Calculated properties

Interstitial Cr in 3C-SiC in F-43m (charge +1, 5 unpaired electrons, no free-carrier scattering, 1e20 defects/cm³, 300 K, relaxation-time approximation) was studied in HSE06 (partly with r2SCAN force constants) + T-matrix and Boltzmann transport (remark: the same calculation in r2SCAN missed its lab check on dopants that give free carriers; the defect's scattering is probably a little low; leaves out scattering by the defect's spin or reorientation; may not be converged in the phonon mesh), where its 50% accumulation frequency of the lattice thermal conductivity equals 2.1 THz and its phonon MFP at 50% thermal conductivity accumulation equals 2400 nm.